Ca8AgAu2 [Cm] was studied in DFT (r2SCAN), where its ⟨q_Bader⟩(Ca) equals 1.09 e, its ⟨q_Bader⟩(Ag) equals -2.57 e and its ⟨q_Bader⟩(Au) equals -3.08 e.
LiC4PN4F2 [Pbcm] was studied in DFT (r2SCAN), where its ⟨q_Bader⟩(Li) equals 0.91 e, its ⟨q_Bader⟩(C) equals 0.60 e, its ⟨q_Bader⟩(P) equals 3.59 e, its ⟨q_Bader⟩(N) equals -1.32 e and its ⟨q_Bader⟩(F) equals -0.80 e.
Mg9Si5 [R-3c] was studied in DFT (r2SCAN), where its ⟨q_Bader⟩(Mg) equals 1.55 e and its ⟨q_Bader⟩(Si) equals -2.79 e.
Within r2SCAN+rVV10, Ag14Mg2Te9 [P-1] is found to have a ⟨q_Bader⟩(Ag) of 0.15 e, a ⟨q_Bader⟩(Mg) of 1.62 e and a ⟨q_Bader⟩(Te) of -0.59 e.
Within r2SCAN+rVV10, ZnTe [P42/mnm] is found to have a ⟨q_Bader⟩(Zn) of 0.61 e and a ⟨q_Bader⟩(Te) of -0.61 e.
Within DFT (r2SCAN), Sr3Zn9Al2 [Immm] is found to have a ⟨q_Bader⟩(Sr) of 1.32 e, a ⟨q_Bader⟩(Zn) of -0.54 e and a ⟨q_Bader⟩(Al) of 0.47 e.
Y4IrSn3 [Pmm2] was studied in DFT (r2SCAN), where its ⟨q_Bader⟩(Y) equals 1.59 e, its ⟨q_Bader⟩(Ir) equals -2.22 e and its ⟨q_Bader⟩(Sn) equals -1.38 e.
Within DFT (r2SCAN), Sr2IrCu3Ge4 [P-4m2] is found to have a ⟨q_Bader⟩(Sr) of 1.38 e, a ⟨q_Bader⟩(Ir) of -1.02 e, a ⟨q_Bader⟩(Cu) of -0.21 e and a ⟨q_Bader⟩(Ge) of -0.28 e.